## MgMnSi₂O₆ (#15), at T = 600 K
r2SCAN+U results
median speed of heat-carrying phonons along the lowest-κ direction: 2.4 km/s
median phonon lifetime (heat-carrying modes, minimum-κ direction): 1.7 ps

## Al₄SiO₈ (#12), at T = 300 K
r²SCAN results
median speed of the phonons responsible for heat conduction along the easiest heat-flow direction: 4.2 km/s
median τ of heat-carrying phonons along the κ_max direction: 5.8 ps

## CrVS4 (P-6m2), at 300 K
r2SCAN+rVV10 results
median speed of the phonons responsible for heat conduction along the easiest heat-flow direction: 3.3 km/s
median τ of heat-carrying phonons along the κ_max direction: 18 ps

## Ni₅O₈ (#166), at T = 300 K
r2SCAN+U results
median speed of the phonons responsible for heat conduction along the easiest heat-flow direction: 3.4 km/s
median τ of heat-carrying phonons along the κ_max direction: 16 ps

## RhBr₃ (#12), at T = 300 K
r2SCAN+rVV10 results
median speed of the phonons responsible for heat conduction along the easiest heat-flow direction: 1.6 km/s
median τ of heat-carrying phonons along the κ_max direction: 19 ps

## PdAuF₆ (#2), at T = 300 K
r2SCAN+rVV10 results
median speed of the phonons responsible for heat conduction along the easiest heat-flow direction: 1.7 km/s
median τ of heat-carrying phonons along the κ_max direction: 4.1 ps

## KZnCrF₆ (#163), at T = 300 K
r2SCAN+U results
median speed of heat-carrying phonons along the lowest-κ direction: 1.3 km/s
median phonon lifetime (heat-carrying modes, minimum-κ direction): 5.7 ps

## Bi₂OS₂ (#36), at T = 300 K
r²SCAN results
median speed of the phonons responsible for heat conduction along the easiest heat-flow direction: 1.4 km/s
median τ of heat-carrying phonons along the κ_max direction: 5.2 ps

## AgMgRhF₆ (#163), at T = 600 K
r²SCAN results
median speed of heat-carrying phonons along the lowest-κ direction: 1.3 km/s
median phonon lifetime (heat-carrying modes, minimum-κ direction): 2.5 ps

## BaAu₂GeSe₂S₂ (#5), at T = 600 K
r2SCAN+rVV10 results
median speed of heat-carrying phonons along the lowest-κ direction: 0.85 km/s
median phonon lifetime (heat-carrying modes, minimum-κ direction): 6.3 ps

## GeSiSe₃ (#12), at T = 600 K
r2SCAN+rVV10 results
median speed of heat-carrying phonons along the lowest-κ direction: 1.1 km/s
median phonon lifetime (heat-carrying modes, minimum-κ direction): 13 ps

## KGe₃As₃ (#62), at T = 600 K
r2SCAN+rVV10 results
median speed of the phonons responsible for heat conduction along the easiest heat-flow direction: 1.7 km/s
median τ of heat-carrying phonons along the κ_max direction: 4.8 ps

## La₃UO₆Cl₃ (#176), at T = 300 K
r²SCAN results
median speed of the phonons responsible for heat conduction along the easiest heat-flow direction: 1.8 km/s
median τ of heat-carrying phonons along the κ_max direction: 4.8 ps

## AuAlSe2 (P42/m), at 300 K
r2SCAN+rVV10 results
median speed of the phonons responsible for heat conduction along the easiest heat-flow direction: 2.0 km/s
median τ of heat-carrying phonons along the κ_max direction: 11 ps

## PbZrS₃ (#62), at T = 300 K
r²SCAN results
median speed of the phonons responsible for heat conduction along the easiest heat-flow direction: 1.6 km/s
median τ of heat-carrying phonons along the κ_max direction: 3.7 ps

## WMoS₄ (#164), at T = 600 K
r2SCAN+rVV10 results
median speed of the phonons responsible for heat conduction along the easiest heat-flow direction: 2.6 km/s
median τ of heat-carrying phonons along the κ_max direction: 29 ps